DFT results

an N vacancy with added H near the interface of SiO2 on the polar faces of GaN, 1.3 Å into the GaN from interface 1, the Ga face, (0001), of GaN against SiO2
functional: DFT-HSE06
remark: one site in one model; includes a wider rearrangement of the stack; its depth differs with its charge; this method missed its lab check
trap energy ET − EV for the +2/0 transition, with respect to the GaN valence band: 2.02 eV

N-vacancy–2F complex near the interface of a Si3N4 overlayer on the polar GaN faces, 1.4 Å into amorphous Si3N4 from interface 2 (N face, (000-1), of GaN)
functional: DFT-r2SCAN
remark: one site in one model; one charge is only metastable; the glass itself may hold the carrier; the same calculation in HSE06 missed its lab check
trap energy ET − EV for the +2/+1 transition, with respect to the GaN valence band: 0.11 eV